Computed values

We ran rev-vdW-DF2 on an ordered monolayer of the alkene C20H40 (Si-H* + R-CH=CH2 → Si-CH2CH2R*, R = octadecyl) on Si(110) with every atop Si site capped by one H atom (molecular coverage 4.79 nm⁻², 2 per periodic cell) (remark: this kind of calculation missed its lab check) and found that its monolayer thickness d between the uppermost atoms of the uncoated substrate and of the molecules, neglecting H is 21.9 angstrom.
When an ordered monolayer of the phosphonic acid C2H7O3P (R-PO(OH)2 → RPO3H* + ½ H2, R = ethyl) on pristine (110) face of NiAl (molecular coverage 3.46 nm⁻², 2 per periodic cell) is calculated with rev-vdW-DF2 (remark: this kind of calculation missed its lab check), the monolayer thickness d between the uppermost atoms of the uncoated substrate and of the molecules, neglecting H is 4.9 angstrom.
When an ordered monolayer of the amine C4H11N (R-NH2 → RNH2*, R = butyl) on bare tetragonal SrTiO3(001), SrO-ended (3.3 molecules per nm², 1 per cell) is calculated with rev-vdW-DF2 (remark: this kind of calculation missed its lab check), the monolayer thickness d between the uppermost atoms of the uncoated substrate and of the molecules, neglecting H is 3.7 angstrom.
We ran rev-vdW-DF2 on an ordered monolayer of the thiol C12H26S (R-SH → RS* + ½ H2, R = dodecyl) on pristine (100) face of TiC (molecular coverage 3.57 nm⁻², 1 per periodic cell) (remark: this kind of calculation missed its lab check) and found that its monolayer thickness d between the uppermost atoms of the uncoated substrate and of the molecules, neglecting H is 10.9 angstrom.
When an ordered monolayer of the phosphonic acid C6H7O3P (R-PO(OH)2 → RPO3* + H2, R = phenyl) on bare Ni(111) surface (molecular coverage 3.85 nm⁻², 2 per periodic cell) is calculated with rev-vdW-DF2 (remark: this kind of calculation missed its lab check), the monolayer thickness d between the uppermost atoms of the uncoated substrate and of the molecules, neglecting H is 6.8 angstrom.
We ran rev-vdW-DF2 on an ordered monolayer of the sulfonic acid C4H10O3S (R-SO3H → RSO3* + H*, R = butyl, H* on a surface anion) on bare monoclinic ZrO2(001) (3.73 molecules per nm², 1 per cell) (remark: this kind of calculation missed its lab check) and found that its monolayer thickness d between the uppermost atoms of the uncoated substrate and of the molecules, neglecting H is 5.6 angstrom.
We ran rev-vdW-DF2 on an ordered monolayer of the phosphonic acid C18H39O3P (R-PO(OH)2 → RPO3H* + H*, R = octadecyl, H* on a surface anion) on bare AlN(10-10) (3.24 molecules per nm², 1 per cell) (remark: this kind of calculation missed its lab check; protons moved, so the layer isn't quite the equation's product) and found that its monolayer thickness d between the uppermost atoms of the uncoated substrate and of the molecules, neglecting H is 16.7 angstrom.
We ran rev-vdW-DF2 on an ordered monolayer of the phosphonic acid C11H26NO3P (R-PO(OH)2 → RPO3H* + ½ H2, R = 11-aminoundecyl) on bare Pt(111) surface (molecular coverage 5 nm⁻², 1 per periodic cell) (remark: this kind of calculation missed its lab check; includes a rearrangement of the surface) and found that its monolayer thickness d between the uppermost atoms of the uncoated substrate and of the molecules, neglecting H is 15.9 angstrom.
When an ordered monolayer of the thiol C12H23F3S (R-SH → RS* + H*, R = 12,12,12-trifluorododecyl, H* on a surface anion) on bare SnO₂(110) in the rutile structure (molecular coverage 4.66 nm⁻², 2 per periodic cell) is calculated with rev-vdW-DF2 (remark: this kind of calculation missed its lab check; sensitive to the slab's thickness), the monolayer thickness d between the uppermost atoms of the uncoated substrate and of the molecules, neglecting H is 14.7 angstrom.
When an ordered monolayer of the carboxylic acid C7H5F9O2 (R-COOH → RCOO* + ½ H2, R = 1H,1H,2H,2H-perfluorohexyl) on bare Cu(100) surface (molecular coverage 2.25 nm⁻², 1 per periodic cell) is calculated with rev-vdW-DF2 (remark: this kind of calculation missed its lab check), the monolayer thickness d between the uppermost atoms of the uncoated substrate and of the molecules, neglecting H is 7.3 angstrom.
When an ordered monolayer of the thiol C11H22S (R-SH → RS* + ½ H2, R = undec-10-enyl) on bare Al(111) surface (molecular coverage 4.15 nm⁻², 2 per periodic cell) is calculated with rev-vdW-DF2 (remark: this kind of calculation missed its lab check), the monolayer thickness d between the uppermost atoms of the uncoated substrate and of the molecules, neglecting H is 12.4 angstrom.
When an ordered monolayer of the thiol C8H18S (R-SH → RS* + ½ H2, R = octyl) on bare Pd(111) (3.81 molecules per nm², 1 per cell) is calculated with rev-vdW-DF2 (remark: this kind of calculation missed its lab check; r2SCAN+rVV10's magnetism here may be an artefact), the monolayer thickness d between the uppermost atoms of the uncoated substrate and of the molecules, neglecting H is 8.7 angstrom.
We ran rev-vdW-DF2 on an ordered monolayer of C6H6O (R-OH → RO* + H*, R = phenyl, H* on a surface anion) on bare rutile GeO2(110) (4.2 molecules per nm², 3 per cell) (remark: this kind of calculation missed its lab check; sensitive to the slab's thickness; protons moved, so the layer isn't quite the equation's product) and found that its monolayer thickness d between the uppermost atoms of the uncoated substrate and of the molecules, neglecting H is 4.3 angstrom.
When an ordered monolayer of the phosphonic acid C11H25O3P (R-PO(OH)2 → RPO3H* + H*, R = undecyl, H* on a surface anion) on pristine (101̄0) face of GaN (molecular coverage 2.43 nm⁻², 2 per periodic cell) is calculated with rev-vdW-DF2 (remark: this kind of calculation missed its lab check; protons moved, so the layer isn't quite the equation's product), the monolayer thickness d between the uppermost atoms of the uncoated substrate and of the molecules, neglecting H is 9.1 angstrom.
When an ordered monolayer of the thiol C6HF5S (R-SH → RS* + H*, R = pentafluorophenyl, H* on a surface anion) on pristine (101̄0) surface of wurtzite ZnO (molecular coverage 2.39 nm⁻², 2 per periodic cell) is calculated with rev-vdW-DF2 (remark: this kind of calculation missed its lab check), the monolayer thickness d between the uppermost atoms of the uncoated substrate and of the molecules, neglecting H is 5.4 angstrom.
We ran rev-vdW-DF2 on an ordered monolayer of the alkyne C14H26 (R-C≡CH → RCC* + ½ H2, R = dodecyl) on bare RuAl(110) (3.19 molecules per nm², 2 per cell) (remark: this kind of calculation missed its lab check; r2SCAN+rVV10's magnetism here may be an artefact) and found that its monolayer thickness d between the uppermost atoms of the uncoated substrate and of the molecules, neglecting H is 10.3 angstrom.